Calculated properties

the formation of the [Hf(C6H4O2)(OH)3(H2O)]⁻ anion by H⁺ release from aqueous [Hf(C6H4O2)(OH)2(H2O)2] (ligand, in any protonation state: catecholate) was studied in LC-ωPBE-D3(BJ)/SMD//B3LYP-D4 with no outer waters and a literature proton hydration energy (remark: the same calculation in ωB97M-V/SMD missed its lab check; the method's mean absolute error on like measurements is 4.1 log units), where its pKa at 25 °C equals 6.5.
Within LC-ωPBE-D3(BJ)/SMD//B3LYP-D4 with no outer waters and a literature proton hydration energy, the aqueous-phase deprotonation reaction C10H17N2O8⁺ → C10H16N2O8 + H⁺ (ligand, in any protonation state: ethylenediaminetetraacetate) (remark: the same calculation in ωB97M-V/SMD missed its lab check; the method's mean absolute error on like measurements is 3.8 log units) is found to have a pKa at 25 °C of 2.6.